Simulation summary

rs-AlN with 8.33 cation% Li and 8.33 cation% Ta, 0 GPa, Al40Li4Ta4N48 quasirandom supercell, single configuration by r²SCAN+rVV10 -> effective CN of Al 5.8, average bond length of Al 2.025 Å, effective CN of Ta 5.7, average bond length of Ta 2.050 Å, effective CN of Li 5.8, average bond length of Li 2.127 Å
layered hexagonal Al0.67Sc0.33N co-doped with 2.08 cat% Zn and 2.08 cat% Hf, held flat, 0 GPa, Al30Sc16HfZnN48 quasirandom supercell, single configuration by r²SCAN+rVV10 -> effective CN of Al 4.5, average bond length of Al 1.976 Å, effective CN of Sc 4.8, average bond length of Sc 2.113 Å, effective CN of Zn 4.3, average bond length of Zn 2.095 Å
layered hexagonal AlN co-doped with 16.7 cat% Mg and 16.7 cat% Si, held flat, +2% biaxial strain relative to the wurtzite phase's (0001) plane, one Al32Mg8Si8N48 SQS cell by r²SCAN+rVV10 -> effective CN of Al 3.9, average bond length of Al 1.874 Å, effective CN of Mg 4.4, average bond length of Mg 2.005 Å, effective CN of Si 3.6, average bond length of Si 1.757 Å
Y-substituted AlN in the layered hexagonal phase, kept flat, with Y at 8.33% cation-site occupancy, +1% biaxial strain relative to the wurtzite phase's (0001) plane, one Al44Y4N48 SQS cell by r²SCAN+rVV10 -> effective CN of Al 3.6, average bond length of Al 1.855 Å, effective CN of Y 4.5, average bond length of Y 2.157 Å, effective CN of N 3.5, average bond length of N 1.862 Å
layered hexagonal Al0.67Sc0.33N co-doped with 8.33 cat% Ca and 8.33 cat% Hf, held flat, 0 GPa, Al24Sc16Hf4Ca4N48 quasirandom supercell, single configuration by r²SCAN+rVV10 -> effective CN of Al 4.3, average bond length of Al 1.986 Å, effective CN of Sc 4.8, average bond length of Sc 2.131 Å, effective CN of Hf 4.8, average bond length of Hf 2.110 Å
rs-AlN with 4.17 cation% Ca and 4.17 cation% Ge, 0 GPa, Al44Ca2Ge2N48 quasirandom supercell, single configuration by r²SCAN+rVV10 -> effective CN of Al 5.9, average bond length of Al 2.029 Å, effective CN of Ge 6.0, average bond length of Ge 2.020 Å, effective CN of Ca 6.0, average bond length of Ca 2.213 Å
Sr-Sn codoped zincblende AlN with 25% and 25% of the cations replaced, respectively, 0 GPa, Al24Sr12Sn12N48 quasirandom supercell, single configuration by r²SCAN+rVV10 -> effective CN of Al 3.7, average bond length of Al 1.916 Å, effective CN of Sn 3.9, average bond length of Sn 2.084 Å, effective CN of Sr 4.0, average bond length of Sr 2.418 Å
layered hexagonal AlN co-doped with 16.7 cat% Ca and 16.7 cat% Ti, held flat, -1% biaxial strain relative to the wurtzite phase's (0001) plane, one Al32Ca8Ti8N48 SQS cell by r²SCAN+rVV10 -> effective CN of Al 3.4, average bond length of Al 1.830 Å, effective CN of Ca 4.5, average bond length of Ca 2.181 Å, effective CN of Ti 3.7, average bond length of Ti 1.892 Å
layered hexagonal (held flat) AlN with Be on 16.7% of the cation sites and Ge on 16.7% of the cation sites, stress-free, one quasi-random Al32Be8Ge8N48 cell by r²SCAN+rVV10 -> effective CN of Al 4.3, average bond length of Al 1.919 Å, effective CN of Be 3.1, average bond length of Be 1.781 Å, effective CN of Ge 4.2, average bond length of Ge 1.891 Å
antipolar Pbca ZrO2 co-doped with 6.25% Al on the cation sublattice and 3.12% H on the anion sublattice, 0 GPa, Zr30Al2O62H2 quasirandom supercell, single configuration by r²SCAN+rVV10 -> effective CN of Al 5.8, average bond length of Al 1.971 Å, effective CN of Zr 6.8, average bond length of Zr 2.141 Å, effective CN of H 3.0, average bond length of H 2.095 Å
h-BN-like bulk Al0.67Sc0.33N (layers kept flat) with 2.08% cation-site Si and 2.08% anion-site C substitution, 0 GPa, Al31Sc16SiCN47 quasirandom supercell, single configuration by r²SCAN+rVV10 -> effective CN of Al 4.5, average bond length of Al 1.975 Å, effective CN of Sc 4.8, average bond length of Sc 2.111 Å, effective CN of Si 3.4, average bond length of Si 1.810 Å
layered hexagonal (held flat) AlN with Mg on 8.33% of the cation sites and Ti on 8.33% of the cation sites, clamped to the wurtzite phase's (0001) plane at -1% biaxial strain, one quasi-random Al40Mg4Ti4N48 cell by r²SCAN+rVV10 -> effective CN of Al 3.4, average bond length of Al 1.811 Å, effective CN of Mg 3.8, average bond length of Mg 1.940 Å, effective CN of Ti 3.9, average bond length of Ti 1.879 Å